With DFT-r2SCAN, we obtain for LaMgSnH (P4/nmm) a ΔE_f of -0.73 eV atom⁻¹.

Calculations on NbRu6Al5 (Immm) with DFT-r2SCAN yield a ΔE_f of -0.73 eV atom⁻¹.

With r2SCAN+rVV10, we obtain for chalcopyrite lithium gallium telluride a ΔE_f of -0.72 eV atom⁻¹.

With DFT-r2SCAN, we obtain for In3AlO6 (R-3) a ΔE_f of -2.20 eV atom⁻¹.